DFT-LDA run on As1 Ga3 P1 Sb1 (Imm2), (100) slab, 4.0 Å thin film finished: conduction band minimum below the vacuum level = 4.06 eV
DFT (PBE) run on Pb1 S1 Se1 Sn1 (R3m), (11-20) slab, 8.5 Å thin film finished: IP = 4.54 eV
RPBE run on B11 TiCu, (100) slab, 6.2 Å thin film finished: average DOS within approximately ±0.2 eV of the Fermi level = 1.150 states/eV per atom
PBE+D3(BJ) run on WS2 (tungsten disulfide) (P6_3/mmc), Li_i× center, cell size N_atoms = 24 finished: calculated widest band gap in the vicinity of the Fermi level = 0.848 eV, calculated E_gap (HOMO-LUMO) = 0.000 eV; vs experiment: undoped WS2 (layer-type, P63/mmc): band gap = 1.35 eV
HSE06@PBE run on Nb1 O5 Ta1 (Pmc2_1) finished: calculated band gap Eg = 4.64 eV
PET-OMAD-S (machine-learned potential) run on Cu1 S1 Se1 (Pca2_1) finished: formation energy from the elements = -0.14 eV/atom
r2SCAN meta-GGA run on Hf1 S16 Sn4 Zr3 (P2/m) finished: formation energy from the elements = -1.09 eV/atom
r²SCAN+SOC run on Hf1 Se1, (11-20) slab, ca. 9 Å thick finished: E_vac − EF = 3.50 eV
r²SCAN+D4 run on SrHF (strontium hydride fluoride) (F-43m) finished: mean atomic volume = 16.3 Å^3/atom
DFT (PBE) run on SnO2 (P3121), (0001) surface, 6.4 Å film finished: nearest-neighbor distance averaged over all atoms = 2.000 Å, separation of the film's two opposite outermost atomic planes = 2.993 Å, minimum distance between any two atoms = 1.948 Å
HSE06@PBE run on Ga2 In1 N3 (Cmc2_1), (100) slab, 14.9 Å thin film finished: calculated band gap Eg = 2.28 eV
MACE-MPA-0 (machine-learned potential) run on Cu4 Pt1 (R-3m), (10-11) slab, 4.5 Å thin film finished: surface energy = 1.56 J/m2
DFT-LDA run on ZrN (zirconium nitride), (10-10) slab, thickness ≈ 8 Å, As substituted for the outermost N finished: average DOS within approximately ±0.2 eV of the Fermi level = 0.474 states/eV per atom
MACE-MPA-0 (machine-learned potential) run on Ge1 N8 Si2 Sn3 (Pm), Sb_Si center (site 1 of 2), site fraction 1/4 finished: substitutional energy = 4.19 eV
WC run on L21 CrCo2Al, (110) slab, 8.0 Å thin film (remark: doubtful) finished: net magnetic moment μ = 0.39 Bohr magnetons per atom
r2SCAN meta-GGA run on Al4 C4 Ti1 V7 (Pm) finished: average DOS within approximately ±0.4 eV of the Fermi level = 0.503 states/eV per atom
SevenNet-0 (machine-learned potential) run on SnSi2Ge3 (Imm2) finished: mean atomic volume = 24.1 Å^3/atom
r2SCAN meta-GGA run on TiVMo6N8 (P-3m1) (remark: doubtful: it includes the strain energy of another functional's geometry) finished: mixing enthalpy with respect to P63/mmc TiMo3N4 and P63/mmc VMo3N4 = -0.307 meV/atom
PBE+D3(BJ) run on ordered Sb2Te2.5Se0.5 (Pm) finished: isotropic shear modulus μ (Hill approximation) = 24.65 GPa, Young's modulus (Voigt–Reuss–Hill average) = 60.98 GPa, Poisson's ratio νH in the Hill approximation = 0.237
r2SCAN meta-GGA run on ordered Mg0.5Zn0.5O (P3m1), V_Zn× center (site 1 of 3), 48-atom host supercell, chemical potentials taken from the elemental phases finished: energy of formation = 5.90 eV
r2SCAN meta-GGA run on Al1 In2 Sb3 (P3m1), Pb_Al center, site fraction 1/4 (remark: doubtful: it includes the strain energy of another functional's geometry) finished: substitutional energy = 0.87 eV
LAK run on Ni2 S2 Tl1 (I4/mmm), Se_S center, site fraction 1/10 finished: average DOS within approximately ±0.4 eV of the Fermi level = 0.891 states/eV per atom
HSE06 hybrid DFT run on Mo1 Se1 Te1, atomically thin sheet finished: calculated band gap Eg = 1.89 eV
HSE06 hybrid DFT run on Ag1 Ba1 Bi1 (P6_3/mmc), (11-20) slab, 9.8 Å thin film finished: IP = 3.80 eV
DFT-LDA run on TaNb3AsP3 (Cm) finished: average DOS within approximately ±0.4 eV of the Fermi level = 0.256 states/eV per atom
revPBE+D3(BJ) run on Cs12O2Br5Cl3 (R32) (remark: doubtful: it includes the strain energy of another functional's geometry) finished: mixing enthalpy with respect to R-3c Cs6OCl4 and R-3c Cs6OBr4 = 4.650 meV/atom
DFT (PBE) run on zinc-blende indium phosphide (F-43m), (110) slab, 8.4 Å thin film finished: calculated band gap Eg = 1.22 eV; vs experiment: bulk InP (F-43m): band gap = 1.3 eV (300 K)
MACE-MPA-0+D3(BJ) (machine-learned potential) run on In3 N6 Sc2 Y1 (C2/m), (100) slab, 9.8 Å thin film finished: surface energy = 2.39 J/m2
DFT (PBEsol) run on Ni2 Zr1 (Fd-3m), Ti_Zr center, 25% Ti doping finished: average DOS within approximately ±0.4 eV of the Fermi level = 1.094 states/eV per atom
r2SCAN meta-GGA run on HfTiO4 (P21212), (010) surface, 7.6 Å film finished: conduction band minimum below the vacuum level = 3.80 eV
RPBE run on Pd3 Sb2 Se2 (C2/m) finished: average DOS within approximately ±0.4 eV of the Fermi level = 0.358 states/eV per atom
HSE06@PBE run on Ga2 In1 P3 (P6_3mc) finished: calculated minimum vertical band gap = 1.691 eV